C [Fd-3m], B on C's site next to S on C's site, charge 0, spin 1/2, about Cs symmetry, nucleus: B with 3 C at 1.55 to 1.56 Å and 1 S at 1.72 Å, part of the defect, 1.72 Å from the atom with the most spin by DD-PBE0 on HSE06 geometries => ¹¹B Fermi contact term A_iso -6.19 MHz, A_dip(¹¹B) (A∥ = A_iso + 2A_dip) 0.86 MHz, nuclear quadrupole coupling constant of ¹¹B 1.96 MHz, site spin magnetisation (Voronoi-cell integration) 0.006 electrons
Zr2Al2O7 in non-crystalline form, reaction Zr-O + NH3 → Zr-NH2 + H-O of one molecule with one Zr-O bond, one 2.03 Å site chosen for low transition-state and product energies, attacked Zr having 7 O nearest neighbours, leaving O having 1 Al and 2 Zr, at angles of 104° and 129° to the bond by r2SCAN on r2SCAN+rVV10 geometries (remark: barely checked against measurements; a learned potential made the glass; other bonds change too; probably about 0.2 eV too low, to judge by coupled cluster on molecules; the search is unsure in glasses with a metal; includes the molecule's move from another atom, where it may react more easily; the attacked bond doesn't fully break) => energy barrier relative to the most stable pre-reaction complex at the bond 1.41 eV
H interstitial defect near the Si3N4–GaN(1-100) interface, amorphous Si3N4 layer, 0.8 Å away from interface 2, bonded to 1 nitrogen when the charge is +1, and to 1 gallium and 1 silicon when it is -1 by hybrid DFT (HSE06) (remark: one site in one model; shallow levels aren't counted) => defect charge q stable over the whole GaN bandgap 1 e
Ga3AlP4 [P-43m], interstitial B, an ordered alloy by DD-RSH-CAM (remark: a lower state may be missing; this method missed its lab check) => maximum stable charge state, q_max 3 e, lowest stable charge state -1 e
amorphous indium-zinc oxide (1:2 In:Zn), In atom (bonded to 6 O; 3.96 Å from the defect) at an O vacancy holding one H (charge +1; as H on metal; the missing O was bonded to 2 In and 2 Zn; nearest metals Zn at 1.9 Å, In at 2.3 Å, Zn at 2.6 Å, In at 2.7 Å and Zn at 3.1 Å) by LAK on r2SCAN geometries (remark: such values missed their lab check, which had only other elements; a learned potential made the glass) => ¹¹⁵In quadrupolar coupling constant C_Q -158 MHz
gaseous ScF2, name: scandium difluoride by binary-encounter-Bethe (BEB) theory on G0W0 levels//ωB97X-D3(BJ) (remark: not checked against measurements) => σ_ion (total, electron impact, 50 eV) 5.56 Å², σ_ion (total, electron impact, 70 eV) 6.17 Å², σ_ion (total, electron impact, 100 eV) 6.35 Å², σ_ion (total, electron impact, 200 eV) 5.56 Å², σ_ion (total, electron impact, 500 eV) 3.56 Å², σ_ion (total, electron impact, 1000 eV) 2.24 Å²
Li-Hf codoped zincblende GaN with 2.08% and 4.17% of the cations replaced, respectively, stress-free, Ga45Hf2LiN48 SQS supercell, one configuration by DFT (LDA) (remark: the same calculation in HSE06 missed its lab check) => calculated VBM–CBM gap (counting any defect levels) 1.53 eV
β-phase Si3N4 (0001) surface with areal densities of 6.0 NH2/nm² and 6.0 NH/nm², band of the rock of NH2 bonded to Hf and N (mixed with the twist of NH2 bonded to Hf and N; one mode per cell) at the reacting site after the step N-HfCl3* + N2H4 → N-HfCl2(NHNH2)* + HCl (earlier: HfCl4 binds at N-H and loses Cl as HCl), computational cell 1.5 nm² in area by r2SCAN+rVV10 (remark: the product may have lower forms; less sure, as it couples to atoms that were held) => portion of the band attributable to the stated motion 49 %
the reaction CHC(O)CCHCHC* → CCHCHCCO* + CH* on Pt(111) by r2SCAN+rVV10//rev-vdW-DF2 (remark: the same calculation in rev-vdW-DF2 missed its lab check) => activation energy from the adsorbed reactant 0.96 eV
diamond cubic Si, complex of Ga on a lattice site and Se on a lattice site, charge-state-specific ground-state geometry by DD-r2SCAN => relaxation volume in charge state 0 7.0 Å3, slope of the defect formation energy versus biaxial strain in the (001) plane (tensile positive) for charge state 0 -55 meV/%, strain sensitivity of the defect formation energy under [110] uniaxial tensile stress, signed minimum over orientations (q = 0) -40 meV/%, rate of change of the formation energy with uniaxial-stress tensile strain along [110], q = 0, highest value over orientations -12 meV/%
cubic Y2O3 [Ia-3], complex of a Ge substitutional on Y and an O self-interstitial, charge-state-specific ground-state geometry by DFT (r2SCAN) (remark: the supercell may bias an open shell's anisotropy; not checked against measurements) => (dE_f/dε_∥)_min over orientations, (001) biaxial strain, tension positive, q = +2, E_F = E_VBM 9 meV/%, maximum dE_f/dε over defect orientations for biaxial tensile strain in the (001) plane, q = +2, E_F at the VBM 42 meV/%, dE_f/dε for uniaxial stress ∥ [110] (ε > 0 in tension, q = +2, E_F = E_VBM, min. over orientations) -33 meV/%, max ∂E_form/∂ε for [110] uniaxial stress, tension positive, maximum taken over orientations, charge state q = +2, ε_F = VBM 40 meV/%
reaction Ru(chd)(CO)3(g) + 1/3 O3(g) → Ru(s) + C6H6(g) + 3 CO(g) + H2O(g), chd: 1,3-cyclohexadiene by rev-vdW-DF2 (remark: this method missed its lab check, putting depositions too far uphill) => reaction energy without zero-point or thermal corrections -0.26 eV, reaction free energy at 200 °C with each gas at 1 bar -2.98 eV, reaction free energy at 300 °C with each gas at 1 bar -3.51 eV, reaction free energy at 400 °C with each gas at 1 bar -4.03 eV
bare Ge(001) slab with the (2×1) reconstruction, band of the Ge-Si stretch of SiH2 bonded to C and Ge (one mode per cell) at the reacting site after the step SiH3CH3(g) → SiH2CH3* + H* (at the two atoms of one dimer (bare Ge and bare Ge)), computational cell 2.6 nm² in area by r2SCAN+rVV10 (remark: the product may have lower forms) => d_avg of the bonds involved in the stretching mode 2.378 Å, Cartesian force constant of the bonded pair projected onto the bond axis 8.5 eV/Å²
cubic CoSi2 [Fm-3m], cleavage along a (111) plane doped with Mn at Co sites, C1 fluorite type, Mn density 2.05 nm⁻² (1/4 planar primitive cells), cell kept neutral, split between atomic planes 1.53 Å apart, Si as the outermost layer on each side by DFT (r2SCAN) => largest magnetic moment on any atom after complete rigid separation 2.22 Bohr magnetons
tetragonal (P42/nmc) HfO2 with Y on 6.25% of the cation sites and Mo on 3.12% of the cation sites, stress-free, one quasi-random Hf29Y2MoO64 cell by DFT (LDA) (remark: the same calculation in r2SCAN+rVV10 missed its lab check; the tetragonal cell has distorted in this method) => ΔE relative to the polar Pca2_1 phase 29.4 meV per formula unit
surface step HI* + F* → HF* + I* on an Mo(110) slab carrying 10.7 preadsorbed F atoms per nm², slab area 1.12 × 10⁻¹⁴ cm² per cell by optB88-vdW//rev-vdW-DF2 (remark: the same calculation in rev-vdW-DF2 missed its lab check on clean surfaces' barriers; the layer has a lower arrangement that the search missed) => ΔE_a,app (covered − clean), with gas-phase reference states 0.71 eV
amorphous indium gallium zinc oxide with an atomic ratio of In:Ga:Zn = 2:1:3, Ga atom (bonded to 5 O at 1.90 to 2.00 Å), no defects, quench #3 by HSE06 on r2SCAN geometries (remark: such values missed their lab check; a learned potential made the glass) => ⁷¹Ga C_Q 22.8 MHz
cubic NiSi2 [Fm-3m], randomly distributed substitutional W on Ni sites, 17% of Ni sites, equivalent to 5.8 per 100 total lattice sites by r2SCAN on PBEsol geometries => density of states at the Fermi level 0.21 states/(eV atom)
amorphous SiO2 with 4.1×10¹⁴ F atoms/cm², etch step (*O)SiF3 + Cl2(g) → *OCl + SiClF3(g) (Cl2 breaking the last Si-O back bond; once the site has reacted with 2 HF), Si site with initial d(Si–F) = 1.56, 1.57, 1.57 Å and d(Si–O) = 1.60 Å, 1.45 nm² supercell by transition-state theory on r2SCAN+rVV10 (remark: this method missed its lab check on barriers; a lower path may exist; one patch of a glass that a learned potential made; one site of one small amorphous model; the surface is metastable, as it has a lower form) => log10 of the pseudo-first-order rate constant in s⁻¹ per free site, from the gas at 1 Torr and 25 °C -45.3, log10 of the pseudo-first-order rate constant in s⁻¹ per free site, from the gas at 1 Torr and 250 °C -25.1, log10 of the pseudo-first-order rate constant in s⁻¹ per free site, from the gas at 1 Torr and 600 °C -14.2, log10 of the kinetic constant in s⁻¹ for the adsorbed molecule passing over the barrier at 25 °C -39.4, log10 of the kinetic constant in s⁻¹ for the adsorbed molecule passing over the barrier at 250 °C -17.8, log10 of the kinetic constant in s⁻¹ for the adsorbed molecule passing over the barrier at 600 °C -6.3
aqueous oxidation of the Ge-H bond of GeH2(GeH3)-H (a germanium cluster model) by H2O2 with HCl, concerted oxidation pathway, 3 extra explicit waters, 1 mol L⁻¹ pre-associated etchant by ωB97M-V/SMD//B3LYP-D4 (remark: this method missed its lab check; probably too high, as this functional overestimates saddles with a long O-O bond) => ΔG‡ relative to separated reactants (Ge-O and H-O forming, Ge-H and O-O breaking, 25 °C) 129.3 kJ/mol
the reaction CH3OH* → CH2OH* + H* on Ir(111) precovered with 7.8 Cl per nm², 1.03 nm² cell by harmonic transition-state theory on r2SCAN+rVV10//rev-vdW-DF2 (remark: the same calculation in rev-vdW-DF2 missed its lab check on clean surfaces' barriers; the barrier may be too high, as the path starts above the reactants' lowest state; the layer rearranges into a higher form than its reference, and a lower one may exist; the search may have missed a lower arrangement of the layer) => log10 γ (reaction probability per gas-phase collision with the surface, no blocking by the layer, 300 °C) -6.7
non-crystalline Al2O3 layer over a non-crystalline SiO2 underlayer, O atom (bonded to 1 H at 1.05 Å and 2 Al at 1.77 to 1.81 Å; bonded to the added H; 0.6 Å into the amorphous Al2O3 from the interface) at an O vacancy with added H (charge +3; 0.6 Å into the amorphous Al2O3 from the interface) in a stack by r2SCAN ΔSCF on HSE06 geometries (remark: atoms' shifts narrowly missed their lab check; one small model of the interface; includes a wider rearrangement of the stack; atoms move off their sites; the passivant doesn't stay bonded at the defect) => ΔBE(O 1s) vs. the interior mean of defect-free amorphous Al2O3 3.52 eV
amorphous Ta2O5 bearing 4.7 OH groups per square nanometer, reacted HCl (split into Cl (on Ta) and H (on O)), θ = 0.79 nm⁻² by r2SCAN on r2SCAN+rVV10 geometries (remark: one small patch, and a learned potential made the glass; the surface is metastable, as it has a lower form; other products may be lower) => adsorbate-induced VL shift vs. the surface before adsorption 0.45 eV
ferroelectric Pca2_1 HfO2(001) film sandwiched between Ti-terminated TiN(111) electrodes under short-circuit conditions, 8 cation planes thick, rock-salt TiN strained to fit the film, abrupt single-domain model, polarization counted from cubic fluorite, with 1/2 O removed for each outermost cation at its top interface, polarized away from the top interface by PBEsol on r2SCAN+rVV10 geometries (remark: the same calculation in HSE06 missed its lab check) => electron barrier Φ_e at the interface with negative bound polarization charge 1.03 eV, conduction-band offset from the electrode Fermi level (P toward the interface) 1.09 eV, hole Schottky barrier height with polarization pointing away from the interface 3.36 eV, Schottky barrier for holes Φ_Bp (P toward the contact) 3.29 eV